{"formula": "Zr2O", "sg": "P-31m", "xc": "DFT-r2SCAN", "electrons per atom (filled shells, Zr 4d)": 2.8, "band centre from the Fermi level (filled shells, Zr 4d) [eV]": -1.87, "electrons per atom (filled shells, O 2p)": 4.8, "band centre from the Fermi level (filled shells, O 2p) [eV]": -6.86}
{"formula": "YRuPdGe2", "sg": "I-4m2", "xc": "DFT-r2SCAN", "electrons per atom (filled shells, Y 4d)": 2.0, "band centre from the Fermi level (filled shells, Y 4d) [eV]": -2.77, "electrons per atom (filled shells, Ru 4d)": 7.5, "band centre from the Fermi level (filled shells, Ru 4d) [eV]": -2.49, "electrons per atom (filled shells, Pd 4d)": 9.2, "band centre from the Fermi level (filled shells, Pd 4d) [eV]": -4.23}
{"formula": "Zr2V3Pt", "sg": "P63/mmc", "xc": "DFT-r2SCAN", "electrons per atom (filled shells, Zr 4d)": 3.1, "band centre from the Fermi level (filled shells, Zr 4d) [eV]": -1.65, "electrons per atom (filled shells, V 3d)": 3.9, "band centre from the Fermi level (filled shells, V 3d) [eV]": -1.27, "electrons per atom (filled shells, Pt 5d)": 8.8, "band centre from the Fermi level (filled shells, Pt 5d) [eV]": -4.39}
{"formula": "MnPd3Te8", "sg": "C2/m", "xc": "r²SCAN+rVV10", "electrons per atom (filled shells, Mn 3d)": 5.5, "band centre from the Fermi level (filled shells, Mn 3d) [eV]": -3.41, "electrons per atom (filled shells, Pd 4d)": 9.1, "band centre from the Fermi level (filled shells, Pd 4d) [eV]": -3.84, "electrons per atom (filled shells, Te 5s)": 1.9, "band centre from the Fermi level (filled shells, Te 5s) [eV]": -11.65}